Simulation summary

According to HSE, Ag3TeSe3Br [R3m] has a lattice constant a of 8.235 Å, a lattice constant c of 11.95 Å, a density of 5.452 g/cm³, a mean distance to the nearest neighbour of 2.597 Å and a mean distance from Br to its 3 nearest neighbours of 2.767 Å.